Computed values

When a Se(O) center in InGaZnO4 (P2/m) (Ga and Zn ordered in rows, charge +1, spin 1/2, on the O site with 2 Ga and 2 Zn at a mean 2.03 Å, about Cs symmetry, nucleus: O with 1 Zn at 1.94 Å and 3 In at 2.17 to 2.18 Å, 2.96 Å from the atom with the most spin) is calculated with HSE (remark: this charge is never the stable one), the isotropic hyperfine interaction with the oxygen-17 nucleus is -23.0 MHz, the ¹⁷O axial hyperfine parameter b with A∥ = a + 2b is -11.6 MHz, the e²qQ/h for ¹⁷O is -1.23 MHz, the asymmetry of the EFG tensor is 0.14, the local spin population from Voronoi analysis is 0.071 electrons and the s-projected spin magnetization within the atom's PAW sphere is 0.003 electrons.
When a C atom (bonded to H, O and 2 C) of intact adsorbed AlMe2(OiPr) on (101) surface of α-cristobalite SiO2 with a single-silanol density of 4.9 nm⁻² (at a coverage of 0.61/nm²) is calculated with HSE06 ΔSCF on r²SCAN+rVV10 geometries (remark: not checked against measurements), the ΔBE(C 1s) vs. C bonded to H, O and 2 C in AlMe2(OiPr)(g) is -0.10 eV.
We ran r²SCAN+rVV10 on Ti-doped t-HfO2 (P42/nmc, 6.25% Ti on cation sites) (in-plane lattice fixed to the polar phase's (001) plane at 0% biaxial strain, most stable orientation of this phase, one Hf30Ti2O64 special quasirandom structure) (remark: not checked against measurements; the tetragonal cell is distorted, and is tetragonal only on average) and found that its average ion-clamped dielectric constant ε_∞ is 4.80.
We ran r²SCAN+rVV10 on a Mo atom (bonded to O and 4 Cl) of gaseous tetrachlorooxomolybdenum (MoOCl4) (isolated molecule) and found that its bond length d(Mo-O) is 1.65 Å and its bond length d(Mo-Cl) is 2.29 Å.
We ran r²SCAN on a Si(i) center in CuAu-type InGaAs2 (alloy with ordered site occupancies, in the most stable geometry found along its diffusion pathway) (remark: a rival form or path lies close; not checked against measurements) and found that its relaxation volume for q = +2, E_F at the VBM is 27.9 Å³ and its defect relaxation volume in charge state +2 at E_F = E_CBM is 58.6 Å³.
When an ordered monolayer of the thiol C7H8S (R-SH → RS* + ½ H2, R = benzyl) on pristine Au(111) (1-molecule cell, 3.43 molecules/nm²) is calculated with rev-vdW-DF2 (remark: this kind of calculation missed its lab check; without the metal adatoms that real thiolates bind; without the herringbone reconstruction), the coating thickness t (highest atom of the surface before coating to highest atom of the monolayer, H ignored) is 6.1 Å.
When the reaction Si2H6(g) → SiH3* + SiH3* (dissociative adsorption) at the two atoms of one dimer (bare As and bare As) on β phase of the clean GaAs(001)-c(4×4) surface (site: central dimer of a block, cell area: 1.28 nm²) is calculated with transition-state theory on HSE06-D3(BJ)//r²SCAN+rVV10 (remark: r2SCAN+rVV10 missed its lab check on barriers), the log10 r (r in s⁻¹ per free site), from the gas phase at 1 Torr and 400 °C is -7.8, the log10 r (r in s⁻¹ per free site), from the gas phase at 1 Torr and 550 °C is -5.9, the log10 r (r in s⁻¹ per free site), from the gas phase at 1 Torr and 700 °C is -4.6, the log10 of the rate constant in s⁻¹ from the adsorbed state at 400 °C is -1.6, the log10 of the rate constant in s⁻¹ from the adsorbed state at 550 °C is 0.9 and the log10 of the rate constant in s⁻¹ from the adsorbed state at 700 °C is 2.6.
We ran PBEsol ΔSCF on r²SCAN+rVV10 geometries on a surface Si atom (bonded to Cl and 2 Si, and to O of the adsorbate; 1.9 Å below the adsorbate-free surface's top heavy atom) beside reacted acetone (inserted into a surface Si-Si bond) on Cl-terminated Si(100)-(2×1) (one Cl per dimer atom) (at a coverage of 0.85/nm²) (remark: other products may be lower) and found that its E_B(Si 2p3/2) (adsorbate-free surface E_vac = 0, calibrated to one experimental line) is 106.35 eV and its E_B(Si 2p3/2) − E_B(substrate Si 2p3/2) is 1.34 eV.
When zinc at a coherent Σ3 (111)[1-10] twin boundary in face-centered cubic copper (sitting substitutionally on Cu positions, solute excess counted as 1.51 solute atoms per nm²) is calculated with r²SCAN (remark: the solute's site lies off the boundary plane), the nearest-neighbor Zn-Cu distance (shortest) is 2.54 Å, the q_Bader(Zn solute) is 0.24 e and the change in grain boundary normal expansion with respect to the clean boundary is 0.01 Å.
When the gas-phase dissociative ionization e⁻ + Ru(MeCp)2 → Ru(MeCp) + MeCp⁺ + 2 e⁻ is calculated with r²SCAN-D4//ωB97X-D3(BJ) (remark: not checked against measurements; a ground state's spin is unsure), the thermochemical threshold E_th(0 K) is 13.64 eV.
When the protolytic equilibrium [Fe(C6H5O7)(H2O)3] ⇌ [Fe(C6H5O7)(OH)(H2O)2]⁻ + H⁺ in aqueous medium (ligand, in any protonation state: citrate) is calculated with r²SCAN-D4/SMD//B3LYP-D4 with no outer waters and a literature proton hydration energy (remark: the same calculation in ωB97M-V/SMD missed its lab check; the method's mean absolute error on like measurements is 4.0 log units), the dissociation constant (pKa, 25 °C) is 3.8.
We ran r²SCAN with half a core hole on an O atom (neighbours Ga at 1.85 Å (which has 4 O), In at 2.14 Å (4 O), Zn at 2.14 Å (4 O), Zn at 2.16 Å (5 O); 2.4 Å from the defect) at an O vacancy (charge +2; the missing O was bonded to 1 In, 1 Ga and 2 Zn; nearest metals In at 2.4 Å, Zn at 2.5 Å, Zn at 2.8 Å, Ga at 3.0 Å and Ga at 3.3 Å) in amorphous In-Ga-Zn oxide (In:Ga:Zn = 1:3:2) (remark: such values missed their lab check; a learned potential made the glass) and found that its defect-induced shift of the same atom's O K-edge onset is -0.04 eV and its O K-edge XAS spectral centroid relative to that of the same atom in the absence of the defect is -0.13 eV.
When L10 PtZn (P4/mmm) is calculated with RPBE + Boltzmann transport with electron-phonon scattering (remark: the same calculation in r2SCAN missed its lab check on Hall coefficients for a constant mean free path), the 295 K ordinary Hall coeff. (low field, B along a, − for electrons, + for holes) is -0.062 ×10⁻¹⁰ m³/C, the 295 K low-field ordinary Hall coefficient (B along c, electrons negative, holes positive) is 1.93 ×10⁻¹⁰ m³/C, the ordinary R_H at 295 K (low-field limit, directional average, negative if electron-like) is 0.603 ×10⁻¹⁰ m³/C and the phonon-limited μ_H at 295 K (from directional averages) is 17 cm²/Vs.
We ran PBEsol ΔSCF on r²SCAN geometries on the Cl(O)–H(i) complex in alpha-Al2O3 (R-3c) (charge +2, atom: Cl with 3 Al at 2.13 to 2.23 Å and 6 O at 2.64 to 2.71 Å, part of the defect) (remark: such values missed their lab check, which had only other elements) and found that its Cl 2p core-level binding energy shift relative to substitutional Cl on the O site in charge state +1 is -0.51 eV.
We ran a mean-field microkinetic model on optB88-vdW//rev-vdW-DF2 (worse than guessing on published processes) on the thermal ALD cycle MoOF4 / purge / Si2H6 / purge for Mo on Mo(110) (doses: 10 Pa for 2 s then 100 Pa for 10 s, with 5 s purges) (remark: this model missed its lab check; some by-products' volatility is assumed; self-limited growth) and found that its net areal density of Mo atoms added per cycle at 100 °C is 5.1 atoms/nm², its net areal density of Mo atoms added per cycle at 200 °C is 5.4 atoms/nm², its net areal density of Mo atoms added per cycle at 300 °C is 7.2 atoms/nm² and its net areal density of Mo atoms added per cycle at 400 °C is 9.3 atoms/nm².
We ran r²SCAN on an O atom (neighbours Ga at 1.86 Å (which has 5 O), Ga at 1.93 Å (4 O), In at 2.07 Å (6 O); 3.8 Å from the defect) at an O vacancy holding two H (charge 0; as two H on metals; the missing O was bonded to 3 Ga; nearest metals Ga at 2.0 Å, Ga at 2.0 Å, Ga at 2.5 Å, Ga at 3.2 Å and Ga at 3.6 Å) in amorphous oxide of In and Ga in the atomic ratio 1:5 (remark: not checked against measurements; a learned potential made the glass; with the core hole its sign may differ) and found that its initial-state O 1s core-level binding energy shift relative to the O average in the defect-free film is -0.39 eV and its initial-state O 1s core-level binding energy shift relative to the same atom in the defect-free structure is 0.32 eV.
We ran RPBE on S dopant at the coincident-lattice interphase boundary between Rh(111) and body-centred cubic Ta(110) (0.75 nm² of interface per solute atom, supercell with 6:5 surface cells, rotation angle 19.5°, in-plane strains in Ta of -0.4% and -2.4%) (remark: not checked against measurements; an idealized interface, with no sites tried inside the Ta) and found that its segregation energy at the most stable site, relative to a substitutional site in bulk Rh (negative = favorable segregation) is -0.88 eV.
When a C(As) center in monoclinic As2Se3 (4e Wyckoff site, 3 Se neighbours, mean distance 2.42 Å) is calculated with HSE (remark: not checked against measurements), the highest stable charge state is 1 e and the lowest stable defect charge state is -1 e.
When Si–O bond cleavage in SiH(OSiH3)2–OSiH3 (HSQ cluster model) by HF in aqueous solution (with 3 extra explicit water molecules and 1 M etchant, via an associative route) is calculated with ωB97M-V/SMD//B3LYP-D4 (remark: this method missed its lab check), the E_elec(RC) rel. to isolated reactants is -22.0 kJ mol⁻¹, the ΔE_el(separated reactants → TS1, Si–F formation + H transfer) is -6.8 kJ mol⁻¹, the electronic energy ΔE of the first intermediate (an adduct) with the separated reactants as zero is -14.7 kJ mol⁻¹, the electronic energy of the hydrogen-transfer transition state (TS2) referenced to the infinitely separated reactants is -12.8 kJ mol⁻¹, the electronic energy of the second reaction intermediate (adduct) measured from the reactants at infinite separation is -22.6 kJ mol⁻¹ and the E_elec(TS3, Si–O cleavage) − ΣE_elec(isolated reactants) is -17.9 kJ mol⁻¹.
We ran r²SCAN on an O atom (bonded to 3 In and 1 Zn; 3.34 Å from the defect) at an O vacancy holding one H (charge +1; as H on metal; the missing O was bonded to 4 In; nearest metals In at 2.1 Å, In at 2.3 Å, In at 2.3 Å, In at 2.5 Å and Ga at 3.5 Å) in a-InGaZnO (In:Ga:Zn = 3:1:2) (remark: not checked against measurements; a learned potential made the glass; without the cell's charged background, about 0.2 eV higher per unit of positive charge; with the core hole its sign may differ) and found that its initial-state O 1s core-level binding energy shift relative to the O average in the defect-free film is -0.36 eV and its initial-state O 1s core-level binding energy shift relative to the same atom in the defect-free structure is 0.03 eV.
When the reaction TiCp2* → Ti(cyclo[CCHCHCHCH])(Cp)* + H* on N/Ti-terminated TiN(100) is calculated with r²SCAN+rVV10//rev-vdW-DF2 (remark: the same calculation in rev-vdW-DF2 missed its lab check), the intrinsic activation energy of the surface step, from the adsorbed reactant is 0.64 eV.
We ran r²SCAN+rVV10 on the band of the symmetric N-H stretch of weakly hydrogen-bonded NH2 bonded to Hf and Si (one mode per cell) at the reacting site after the step N-HfCl3* + NH3 → N-HfCl2(NH2)* + HCl (earlier: HfCl4 binds at N-H and loses Cl as HCl) on β-Si3N4(0001) with 6.0 NH2 and 6.0 NH per nm² (1.5 nm² cell) (remark: not checked against measurements; the product may have lower forms) and found that its out-of-plane IR intensity per cell is 0.9 km/mol.
We ran RPBE + defect scattering theory on an Ir(Si) center in IrSi (Pnma) (remark: not checked against measurements; the crystal distorts easily, so it may depend on the cell; only the initial slope, as a whole at.% may add far less; may depend on the cell's size; may not be converged with the cell's size) and found that its average residual resistivity per at.% over crystal directions, dilute limit is 196 μΩ cm per at.%.
We ran a collision-limit estimate on r²SCAN-D4//PBE0-D3(BJ) with Lindemann falloff on the gas-phase reaction Al(CH3CH(CH2)CH3)I2 → Al(CH3CHCH2)I2 + CH3 (remark: not checked against measurements) and found that its log10 of the upper limit to the rate constant in s⁻¹ at 300 °C in 100 Pa of N2 is -7.2.